Task: estimate the r2SCAN result for Bi2OS2 (Cmc21).
Answer: hole mass (along b) 0.56 m_e, hole mass (along c) 0.69 m_e and hole mass (along a) 0.84 m_e

Task: estimate the r2SCAN+rVV10 result for Tl3ThCl7 (Cm).
Answer: mean electron mass 4.80 electron masses

Q: What does HSE06 give for PbHgMnCl6 (P-31c)?
A: The calculated least direct gap is 3.60 eV and the calculated band gap with spin-orbit coupling is 3.34 eV.

Q: What does r2SCAN give for U2RuGa8 intermetallic (#123)?
A: The net moment is 0.00 μB per atom.